tetragonal HfSiO4 (hafnium(IV) silicate) in I4_1/amd, nickel atom occupying a silicon lattice site / DD-RSH-CAM (remark: this method missed its lab check on levels) / ZPL (h⁺ capture at q = -2) 4.45 eV / reorganization energy for hole capture by the q = -2 defect 1.17 eV / avg. phonon energy (h⁺ capture at q = -2) 87 meV / lower-bound Huang-Rhys factor for capture of a hole by the defect with charge -2 13.5 / classical barrier height Eb for nonradiative h⁺ capture at q = -2 2.28 eV / free-to-bound emission peak (radiative hole capture, initial q = -2) 3.27 eV
InAlP2 in P-4m2, Mn on Al's site / r2SCAN with HSE06 band edges (remark: this method missed its lab check on levels) / zero-phonon line energy E_ZPL for capture of an electron by the defect with charge 0 1.63 eV / reorganization energy for electron capture by the q = 0 defect 0.25 eV / average phonon energy ⟨ħω⟩ for electron trapping at a defect of charge 0 33 meV / lower bound on the HR factor for electron capture at charge 0 7.4 / configuration-coordinate crossing-point barrier for electron capture by the 0 charge state 1.93 eV / luminescence band width at 300 K for capture of an electron by the defect with charge 0 0.28 eV